r2SCAN+rVV10 run on film of gold(001) on TaN-terminated ε-Fe2N-type ditantalum nitride (11−21) finished: work of separation W_sep = 3.52 J m⁻², work of adhesion (lesser of the work of separation and twice the metal surface energy) = 2.79 J m⁻², Young contact angle θ_Y = 0 degrees, interlayer distance at the interface = 2.06 angstrom
r2SCAN+rVV10 run on cubic ruthenium aluminide (100)/hexagonal boron nitride (0001) (remark: this method failed a lab check: work of separation) finished: work of separation W_sep = 1.23 J m⁻²
r2SCAN+rVV10 run on CuAu(101) on ZrO2(−111) (baddeleyite structure) (remark: this method failed a lab check: a work of adhesion's change between two substrates) finished: work of separation W_sep = 0.86 J m⁻², work of adhesion (lesser of the work of separation and twice the metal surface energy) = 0.86 J m⁻², Young contact angle θ_Y = 113 degrees
r2SCAN+rVV10 run on hcp osmium(0001)/TiSi2-type RuAl₂(001) (remark: this method failed a lab check: work of separation) finished: work of separation W_sep = 5.31 J m⁻²
r2SCAN+rVV10 run on tetragonal copper dialuminide (211)/orthorhombic Ba₂ZnSb₂(011) (remark: this method failed a lab check: work of separation) finished: work of separation W_sep = 1.19 J m⁻²
r2SCAN+rVV10 run on rutile ruthenium dioxide (110)/tetragonal tungsten monoboride (001) finished: work of separation W_sep = 2.85 J m⁻², shortest interatomic distance across the interface = 1.39 angstrom, Φ(RuO₂) − Φ(WB) = 0.78 eV
r2SCAN+rVV10 run on fcc copper(100)/titanium dioxide (112) (I4₁/amd) (remark: this method failed a lab check: work of separation) finished: work of separation W_sep = 0.83 J m⁻²
r2SCAN+rVV10 run on L10 platinum manganese (110)/1T'-MoTe₂(001) finished: work of separation W_sep = 1.31 J m⁻², shortest interatomic distance across the interface = 2.62 angstrom, Φ(MnPt) − Φ(MoTe₂) = -0.25 eV